Calculated properties

| Formula | Symmetry | Case | Method | Theoretical energy band gap [eV] | expt. |
|---|---|---|---|---|---|
| tetragonal magnesium difluoride(110) surface | - | thickness t = 16.4 Å | HISS | 9.45 | bulk MgF2 (P42/mnm): optical gap = 11.8 eV (single crystal, approximate one-photon absorption edge) |
| EuZn2Sn2(100) surface | P4/nmm | thickness t = 4.5 Å | PBEsol | 0.00 | - |